Formula	Functional	Remark	Adsorption energy referenced to the isolated gas-phase atom (negative if bound) [eV]
individual Ag atom on the (100) surface of Rh	r2SCAN+rVV10	this method missed its lab check on metal adatoms; the program warned about an electronic state	-3.245